{"formula": "O₂ adsorbate on the Ti-terminated face of bare TiN(111)", "case": "coverage 1.08 per nm², reacted: split into 2 × O (on Ti), 1 O-O bond opened", "xc": "RPBE", "remark": "the program warned about an electronic state; may include a change of the slab's magnetic state; the slab's magnetism is unchecked", "shortest bond from adsorbate O to surface Ti [Å]": 1.97}